According to r2SCAN with spin–orbit coupling, p-type conduction in sillenite-type bismuth silicon oxide has a 600 K Seebeck coefficient when doped to 1e+18 carriers per cubic centimeter of 724 μV/K, a 600 K Seebeck coefficient when doped to 1e+19 carriers per cubic centimeter of 526 μV/K, a 600 K Seebeck coefficient when doped to 1e+20 carriers per cubic centimeter of 329 μV/K and a 600 K Seebeck coefficient when doped to 1e+21 carriers per cubic centimeter of 145 μV/K.
At the r2SCAN with spin–orbit coupling level, p-type conduction in SnHgCu2S4 (Pmn21, orthorhombic) (remark: The undoped crystal's own electrons and holes change the coefficient by 10 μV/K or more up to 10¹⁹ per cm³ at 300 K, up to 10²⁰ at 600 K and up to 10²⁰ at 900 K, and the second set's often at heavier doping and lower temperature too. Those values, of which some even have their sign reversed, hang on the gap, and on giving electrons and holes the same relaxation time. r2SCAN usually makes a gap too narrow. HSE06 gives these bands a gap of 0.74 eV) shows a 600 K Seebeck coefficient when doped to 1e+18 carriers per cubic centimeter of -74 μV/K, a 600 K Seebeck coefficient when doped to 1e+19 carriers per cubic centimeter of -24 μV/K, a 600 K Seebeck coefficient when doped to 1e+20 carriers per cubic centimeter of 226 μV/K and a 600 K Seebeck coefficient when doped to 1e+21 carriers per cubic centimeter of 124 μV/K.
At the r2SCAN with spin–orbit coupling level, p-type conduction in chalcopyrite-type LiPN2 shows a 600 K Seebeck coefficient when doped to 1e+18 carriers per cubic centimeter of 764 μV/K, a 600 K Seebeck coefficient when doped to 1e+19 carriers per cubic centimeter of 565 μV/K, a 600 K Seebeck coefficient when doped to 1e+20 carriers per cubic centimeter of 369 μV/K and a 600 K Seebeck coefficient when doped to 1e+21 carriers per cubic centimeter of 189 μV/K.
At the r2SCAN with spin–orbit coupling level, p-type conduction in AlGaBaO4 (C2, monoclinic) shows a 600 K Seebeck coefficient when doped to 1e+18 carriers per cubic centimeter of 766 μV/K, a 600 K Seebeck coefficient when doped to 1e+19 carriers per cubic centimeter of 568 μV/K, a 600 K Seebeck coefficient when doped to 1e+20 carriers per cubic centimeter of 371 μV/K and a 600 K Seebeck coefficient when doped to 1e+21 carriers per cubic centimeter of 180 μV/K.
According to HSE06 with spin–orbit coupling, conduction electrons in Zn2TeSe (Cm, monoclinic) has a 600 K Seebeck coefficient when doped to 1e+18 carriers per cubic centimeter of -326 μV/K, a 600 K Seebeck coefficient when doped to 1e+19 carriers per cubic centimeter of -148 μV/K and a 600 K Seebeck coefficient when doped to 1e+20 carriers per cubic centimeter of -52 μV/K.
According to r2SCAN with spin–orbit coupling, electrons in BaMg(CO3)2 (R-3c) has a 600 K Seebeck coefficient when doped to 1e+18 carriers per cubic centimeter of -617 μV/K, a 600 K Seebeck coefficient when doped to 1e+19 carriers per cubic centimeter of -420 μV/K, a 600 K Seebeck coefficient when doped to 1e+20 carriers per cubic centimeter of -233 μV/K and a 600 K Seebeck coefficient when doped to 1e+21 carriers per cubic centimeter of -85 μV/K.
At the r2SCAN with spin–orbit coupling level, conduction electrons in BiLaOSe2 (P4/nmm, tetragonal) (remark: The undoped crystal's own electrons and holes change the coefficient by 10 μV/K or more up to 10¹⁹ per cm³ at 600 K and up to 10¹⁹ at 900 K, and the second set's often at heavier doping and lower temperature too. Those values hang on the gap, and on giving electrons and holes the same relaxation time. r2SCAN usually makes a gap too narrow. HSE06 gives these bands a gap of 0.44 eV) shows a 600 K Seebeck coefficient when doped to 1e+18 carriers per cubic centimeter of -196 μV/K, a 600 K Seebeck coefficient when doped to 1e+19 carriers per cubic centimeter of -281 μV/K, a 600 K Seebeck coefficient when doped to 1e+20 carriers per cubic centimeter of -122 μV/K and a 600 K Seebeck coefficient when doped to 1e+21 carriers per cubic centimeter of -44 μV/K.
According to r2SCAN with spin–orbit coupling, conduction electrons in Ba(OH)2 (barium hydroxide) (P21/c, monoclinic) has a 600 K Seebeck coefficient when doped to 1e+18 carriers per cubic centimeter of -479 μV/K, a 600 K Seebeck coefficient when doped to 1e+19 carriers per cubic centimeter of -284 μV/K and a 600 K Seebeck coefficient when doped to 1e+20 carriers per cubic centimeter of -114 μV/K.
According to HSE06 with spin–orbit coupling, conduction electrons in cubic silver oxide (Pn-3m, cubic) has a 600 K Seebeck coefficient when doped to 1e+18 carriers per cubic centimeter of -500 μV/K, a 600 K Seebeck coefficient when doped to 1e+19 carriers per cubic centimeter of -304 μV/K and a 600 K Seebeck coefficient when doped to 1e+20 carriers per cubic centimeter of -129 μV/K.
According to r2SCAN with spin–orbit coupling, conduction electrons in Bi2(SO4)3 (bismuth sulfate) (C2/c, monoclinic) (remark: The electrons are so heavy that they may hop rather than move in bands, which the calculation assumes) has a 600 K Seebeck coefficient when doped to 1e+18 carriers per cubic centimeter of -769 μV/K, a 600 K Seebeck coefficient when doped to 1e+19 carriers per cubic centimeter of -571 μV/K, a 600 K Seebeck coefficient when doped to 1e+20 carriers per cubic centimeter of -373 μV/K and a 600 K Seebeck coefficient when doped to 1e+21 carriers per cubic centimeter of -177 μV/K.
According to HSE06 with spin–orbit coupling, electrons in TeSeO (P21/m) has a 600 K Seebeck coefficient when doped to 1e+18 carriers per cubic centimeter of -543 μV/K, a 600 K Seebeck coefficient when doped to 1e+19 carriers per cubic centimeter of -348 μV/K, a 600 K Seebeck coefficient when doped to 1e+20 carriers per cubic centimeter of -172 μV/K and a 600 K Seebeck coefficient when doped to 1e+21 carriers per cubic centimeter of -77 μV/K.
At the HSE06 with spin–orbit coupling level, p-type conduction in TiK2HF7 (P21/m, monoclinic) (remark: The holes are so heavy that they may hop rather than move in bands, which the calculation assumes) shows a 600 K Seebeck coefficient when doped to 1e+18 carriers per cubic centimeter of 881 μV/K, a 600 K Seebeck coefficient when doped to 1e+19 carriers per cubic centimeter of 683 μV/K, a 600 K Seebeck coefficient when doped to 1e+20 carriers per cubic centimeter of 484 μV/K and a 600 K Seebeck coefficient when doped to 1e+21 carriers per cubic centimeter of 284 μV/K.
At the HSE06 with spin–orbit coupling level, conduction electrons in InI (indium(I) iodide) (Cmcm, orthorhombic) shows a 600 K Seebeck coefficient when doped to 1e+18 carriers per cubic centimeter of -463 μV/K, a 600 K Seebeck coefficient when doped to 1e+19 carriers per cubic centimeter of -270 μV/K and a 600 K Seebeck coefficient when doped to 1e+20 carriers per cubic centimeter of -112 μV/K.
According to HSE06 with spin–orbit coupling, p-type conduction in B2S2O9 (C2, monoclinic) has a 600 K Seebeck coefficient when doped to 1e+18 carriers per cubic centimeter of 795 μV/K, a 600 K Seebeck coefficient when doped to 1e+19 carriers per cubic centimeter of 597 μV/K, a 600 K Seebeck coefficient when doped to 1e+20 carriers per cubic centimeter of 399 μV/K and a 600 K Seebeck coefficient when doped to 1e+21 carriers per cubic centimeter of 208 μV/K.
According to r2SCAN with spin–orbit coupling, conduction electrons in Bi2(SeO3)3 (bismuth selenite) (P21/c, monoclinic) has a 600 K Seebeck coefficient when doped to 1e+18 carriers per cubic centimeter of -665 μV/K, a 600 K Seebeck coefficient when doped to 1e+19 carriers per cubic centimeter of -467 μV/K, a 600 K Seebeck coefficient when doped to 1e+20 carriers per cubic centimeter of -267 μV/K and a 600 K Seebeck coefficient when doped to 1e+21 carriers per cubic centimeter of -59 μV/K.
At the HSE06 with spin–orbit coupling level, p-type conduction in CdCN2 (cadmium cyanamide) (R-3m, rhombohedral) shows a 600 K Seebeck coefficient when doped to 1e+18 carriers per cubic centimeter of 776 μV/K, a 600 K Seebeck coefficient when doped to 1e+19 carriers per cubic centimeter of 578 μV/K, a 600 K Seebeck coefficient when doped to 1e+20 carriers per cubic centimeter of 379 μV/K and a 600 K Seebeck coefficient when doped to 1e+21 carriers per cubic centimeter of 183 μV/K.
According to HSE06 with spin–orbit coupling, conduction electrons in SrBa2O3 (P-3m1, trigonal) has a 600 K Seebeck coefficient when doped to 1e+18 carriers per cubic centimeter of -606 μV/K, a 600 K Seebeck coefficient when doped to 1e+19 carriers per cubic centimeter of -409 μV/K, a 600 K Seebeck coefficient when doped to 1e+20 carriers per cubic centimeter of -218 μV/K and a 600 K Seebeck coefficient when doped to 1e+21 carriers per cubic centimeter of -70 μV/K.
According to HSE06 with spin–orbit coupling, p-type conduction in InCu3BaS4 (Ama2, orthorhombic) has a 600 K Seebeck coefficient when doped to 1e+18 carriers per cubic centimeter of 690 μV/K, a 600 K Seebeck coefficient when doped to 1e+19 carriers per cubic centimeter of 492 μV/K, a 600 K Seebeck coefficient when doped to 1e+20 carriers per cubic centimeter of 295 μV/K and a 600 K Seebeck coefficient when doped to 1e+21 carriers per cubic centimeter of 108 μV/K.
At the r2SCAN with spin–orbit coupling level, holes in ZnPtO3 (R-3) shows a 600 K Seebeck coefficient when doped to 1e+18 carriers per cubic centimeter of 807 μV/K, a 600 K Seebeck coefficient when doped to 1e+19 carriers per cubic centimeter of 609 μV/K, a 600 K Seebeck coefficient when doped to 1e+20 carriers per cubic centimeter of 411 μV/K and a 600 K Seebeck coefficient when doped to 1e+21 carriers per cubic centimeter of 215 μV/K.
At the HSE06 with spin–orbit coupling level, p-type conduction in CdV2O6 (cadmium metavanadate) (C2/m, monoclinic) shows a 600 K Seebeck coefficient when doped to 1e+18 carriers per cubic centimeter of 841 μV/K, a 600 K Seebeck coefficient when doped to 1e+19 carriers per cubic centimeter of 642 μV/K, a 600 K Seebeck coefficient when doped to 1e+20 carriers per cubic centimeter of 444 μV/K and a 600 K Seebeck coefficient when doped to 1e+21 carriers per cubic centimeter of 245 μV/K.
At the HSE06 with spin–orbit coupling level, holes in SrZnTeO5 (C2/c) shows a 600 K Seebeck coefficient when doped to 1e+18 carriers per cubic centimeter of 810 μV/K, a 600 K Seebeck coefficient when doped to 1e+19 carriers per cubic centimeter of 612 μV/K, a 600 K Seebeck coefficient when doped to 1e+20 carriers per cubic centimeter of 414 μV/K and a 600 K Seebeck coefficient when doped to 1e+21 carriers per cubic centimeter of 219 μV/K.
According to HSE06 with spin–orbit coupling, conduction electrons in BiAgO2 (P21/m, monoclinic) has a 600 K Seebeck coefficient when doped to 1e+18 carriers per cubic centimeter of -494 μV/K, a 600 K Seebeck coefficient when doped to 1e+19 carriers per cubic centimeter of -299 μV/K and a 600 K Seebeck coefficient when doped to 1e+20 carriers per cubic centimeter of -126 μV/K.
According to r2SCAN with spin–orbit coupling, p-type conduction in ZnSr2AsN (P21/m, monoclinic) (remark: The undoped crystal's own electrons and holes change the coefficient by 10 μV/K or more up to 10¹⁸ per cm³ at 900 K, and the second set's often at heavier doping and lower temperature too. Those values hang on the gap, and on giving electrons and holes the same relaxation time. r2SCAN usually makes a gap too narrow. HSE06 gives these bands a gap of 1.50 eV) has a 600 K Seebeck coefficient when doped to 1e+18 carriers per cubic centimeter of 541 μV/K, a 600 K Seebeck coefficient when doped to 1e+19 carriers per cubic centimeter of 345 μV/K, a 600 K Seebeck coefficient when doped to 1e+20 carriers per cubic centimeter of 165 μV/K and a 600 K Seebeck coefficient when doped to 1e+21 carriers per cubic centimeter of 31 μV/K.
At the r2SCAN with spin–orbit coupling level, p-type conduction in SnNa8Si6O18 (R-3m, rhombohedral) (remark: The holes are so heavy that they may hop rather than move in bands, which the calculation assumes) shows a 600 K Seebeck coefficient when doped to 1e+18 carriers per cubic centimeter of 859 μV/K, a 600 K Seebeck coefficient when doped to 1e+19 carriers per cubic centimeter of 661 μV/K, a 600 K Seebeck coefficient when doped to 1e+20 carriers per cubic centimeter of 462 μV/K and a 600 K Seebeck coefficient when doped to 1e+21 carriers per cubic centimeter of 264 μV/K.
At the r2SCAN with spin–orbit coupling level, electrons in InAl11O17 (P63/mmc) shows a 600 K Seebeck coefficient when doped to 1e+18 carriers per cubic centimeter of -710 μV/K, a 600 K Seebeck coefficient when doped to 1e+19 carriers per cubic centimeter of -511 μV/K, a 600 K Seebeck coefficient when doped to 1e+20 carriers per cubic centimeter of -312 μV/K and a 600 K Seebeck coefficient when doped to 1e+21 carriers per cubic centimeter of -112 μV/K.
At the HSE06 with spin–orbit coupling level, conduction electrons in CdH10C8O12 (P-1, triclinic) shows a 600 K Seebeck coefficient when doped to 1e+18 carriers per cubic centimeter of -727 μV/K, a 600 K Seebeck coefficient when doped to 1e+19 carriers per cubic centimeter of -528 μV/K, a 600 K Seebeck coefficient when doped to 1e+20 carriers per cubic centimeter of -329 μV/K and a 600 K Seebeck coefficient when doped to 1e+21 carriers per cubic centimeter of -120 μV/K.
According to r2SCAN with spin–orbit coupling, conduction electrons in BiBaO2I (Cmcm, orthorhombic) has a 600 K Seebeck coefficient when doped to 1e+18 carriers per cubic centimeter of -675 μV/K, a 600 K Seebeck coefficient when doped to 1e+19 carriers per cubic centimeter of -477 μV/K, a 600 K Seebeck coefficient when doped to 1e+20 carriers per cubic centimeter of -280 μV/K and a 600 K Seebeck coefficient when doped to 1e+21 carriers per cubic centimeter of -99 μV/K.
At the r2SCAN with spin–orbit coupling level, p-type conduction in spinel-type Al2HgSe4 (remark: The undoped crystal's own electrons and holes change the coefficient by 10 μV/K or more up to 10¹⁸ per cm³ at 900 K, and the second set's often at heavier doping and lower temperature too. Those values hang on the gap, and on giving electrons and holes the same relaxation time. r2SCAN usually makes a gap too narrow. HSE06 gives these bands a gap of 1.27 eV) shows a 600 K Seebeck coefficient when doped to 1e+18 carriers per cubic centimeter of 694 μV/K, a 600 K Seebeck coefficient when doped to 1e+19 carriers per cubic centimeter of 497 μV/K, a 600 K Seebeck coefficient when doped to 1e+20 carriers per cubic centimeter of 302 μV/K and a 600 K Seebeck coefficient when doped to 1e+21 carriers per cubic centimeter of 119 μV/K.
According to r2SCAN with spin–orbit coupling, p-type conduction in Pb6Se5 (C2/m, monoclinic) (remark: The undoped crystal's own electrons and holes change the coefficient by 10 μV/K or more up to 10²⁰ per cm³ at 300 K, up to 10²¹ at 600 K and up to 10²¹ at 900 K, and the second set's often at heavier doping and lower temperature too. Those values, of which some even have their sign reversed, hang on the overlap, and on giving electrons and holes the same relaxation time. r2SCAN can close a real gap. HSE06 gives these bands no gap) has a 600 K Seebeck coefficient when doped to 1e+18 carriers per cubic centimeter of -14 μV/K, a 600 K Seebeck coefficient when doped to 1e+19 carriers per cubic centimeter of -13 μV/K, a 600 K Seebeck coefficient when doped to 1e+20 carriers per cubic centimeter of -4 μV/K and a 600 K Seebeck coefficient when doped to 1e+21 carriers per cubic centimeter of 37 μV/K.
According to HSE06 with spin–orbit coupling, conduction electrons in GaSr3P3 (Cmce, orthorhombic) has a 600 K Seebeck coefficient when doped to 1e+18 carriers per cubic centimeter of -506 μV/K, a 600 K Seebeck coefficient when doped to 1e+19 carriers per cubic centimeter of -310 μV/K, a 600 K Seebeck coefficient when doped to 1e+20 carriers per cubic centimeter of -140 μV/K and a 600 K Seebeck coefficient when doped to 1e+21 carriers per cubic centimeter of -57 μV/K.
According to r2SCAN with spin–orbit coupling, conduction electrons in Ti2Pb3O7 (I4/mmm, tetragonal) has a 600 K Seebeck coefficient when doped to 1e+18 carriers per cubic centimeter of -630 μV/K, a 600 K Seebeck coefficient when doped to 1e+19 carriers per cubic centimeter of -431 μV/K, a 600 K Seebeck coefficient when doped to 1e+20 carriers per cubic centimeter of -234 μV/K and a 600 K Seebeck coefficient when doped to 1e+21 carriers per cubic centimeter of -62 μV/K.
At the r2SCAN with spin–orbit coupling level, p-type conduction in AgYCaSe3 (P21/m, monoclinic) (remark: The undoped crystal's own electrons and holes change the coefficient by 10 μV/K or more up to 10¹⁸ per cm³ at 900 K, and the second set's often at heavier doping and lower temperature too. Those values hang on the gap, and on giving electrons and holes the same relaxation time. r2SCAN usually makes a gap too narrow. HSE06 gives these bands a gap of 1.52 eV) shows a 600 K Seebeck coefficient when doped to 1e+18 carriers per cubic centimeter of 611 μV/K, a 600 K Seebeck coefficient when doped to 1e+19 carriers per cubic centimeter of 413 μV/K, a 600 K Seebeck coefficient when doped to 1e+20 carriers per cubic centimeter of 218 μV/K and a 600 K Seebeck coefficient when doped to 1e+21 carriers per cubic centimeter of 47 μV/K.